Simulation summary

Within HSE06 (relaxed in HSE06), F on O's site in amorphous InGaZnO4 of low density (5.24 g/cm³) (at an O site originally bonded to Ga at 1.82 Å, In at 2.15 Å, In at 2.19 Å, Fermi level at the conduction band minimum, against ½F2 and ½O2) (remark: a learned potential made the glass; not checked against measurements; one site in one model; includes a lasting rearrangement of the glass) is found to have an E_f (q = -1) of 0.32 eV.
CH2CC adsorbed on Ni/Si-terminated NiSi(111) was studied in RPBE//rev-vdW-DF2 (remark: the same calculation in rev-vdW-DF2 missed its lab check), where its ΔE_form (ref. CH4(g) and H2(g)) equals 4.79 eV.
atomic C adsorbed on Si-terminated C54-TiSi2(111) was studied in RPBE//rev-vdW-DF2 (remark: the same calculation in rev-vdW-DF2 missed its lab check; the surface itself rearranges), where its ΔE_form (ref. CH4(g) and H2(g)) equals 1.90 eV.
cyclo[C(CF3)CHC(CF3)OSiHO] adsorbed on Ir(111) was studied in RPBE//rev-vdW-DF2 (remark: the same calculation in rev-vdW-DF2 missed its lab check), where its ΔE_form against gas-phase HF, CH4, H2O, SiH4 and H2 equals 9.65 eV.
AlH(N(CH3)2) adsorbed on Al/Co-terminated CoAl(110) was studied in rev-vdW-DF2 (remark: this method missed its lab check), where its E_f (vs. Al(s), CH4(g), NH3(g), H2(g)) equals -0.61 eV.
Ru(10-15) with adsorbed CH3C(CH)C(CH3)CHO was studied in rev-vdW-DF2 (remark: this method missed its lab check), where its E_form (ref. CH4(g), H2O(g), H2(g)) equals 3.87 eV.
Mo(110) with adsorbed ZnCl was studied in rev-vdW-DF2 (remark: this method missed its lab check; some starts fell apart, so it may be short-lived), where its formation energy referenced to solid Zn and gas-phase HCl and H2 equals -1.89 eV.
Within HISS, Cl at an interstitial site in amorphous In-Ga-Zn oxide (In:Ga:Zn = 1:4:1 at. ratio) (where the charge -1 state is a chloride ion with Cl bound to one Ga at 2.32 Å and one In at 2.61 Å, Fermi energy at the conduction band edge, relative to half a Cl2 molecule) (remark: a learned potential made the glass; not checked against measurements; one site in one model; includes a lasting rearrangement of the glass) is found to have an E_f (q = -1) of -2.27 eV.